{"compound": "alpha-aluminum(III) oxide", "system": "carbon incorporated on the oxygen sublattice (CO), charge +1, spin 1/2, about C1 symmetry, nucleus: Al with 5 O at 1.81 to 2.06 Å, 2.41 Å from the atom with the most spin", "method": "PBEsol on HSE06 geometries", "remark": "this charge is never the stable one", "²⁷Al nuclear quadrupole coupling constant (NQCC) [MHz]": 5.47, "Voronoi atomic spin population ρ [electrons]": 0.040}